Calculated properties

HSE06 hybrid DFT run on O vacancy with 2 N in place of 2 O beside it near the interface of amorphous HfO2 on amorphous In2O3, depth in a-HfO2 = 2.0 Å, relative to interface 1 (remark: one site in one model; the defect moves or rebonds away from this site; a nearby site is lower; a lower state of another sort isn't counted; includes a wider rearrangement of the stack; an unsure charge correction; this method missed its lab check) finished: thermodynamic charge-state transition energy (+6/+3) measured from the valence band top of amorphous In2O3 = 1.98 eV